{"formula": "film of F-43m BeTe(110) on P4mm BaTiO3(110)", "xc": "r²SCAN+rVV10", "work of separation [J m⁻²]": 1.48, "shortest film–substrate distance [Å]": 1.56, "interface dipole Δ [eV]": 1.92}
{"formula": "film of Fm-3m YSb(100) on I-4 BPO4(100)", "xc": "r²SCAN+rVV10", "remark": "this method failed a lab check: work of separation", "work of separation [J m⁻²]": 0.351}
{"formula": "film of Fm-3m Cu(110) on P2/c Lu2WO6(100), fit 3", "xc": "r²SCAN+rVV10", "remark": "this method failed a lab check: work of separation", "work of separation [J m⁻²]": 1.23}
{"formula": "Aem2 Ta3S2(010) on Im-3m Mo(110)", "xc": "r²SCAN+rVV10", "work of separation [J m⁻²]": 2.00, "shortest film–substrate distance [Å]": 2.34, "work function of Ta3S2 minus that of Mo [eV]": 0.229}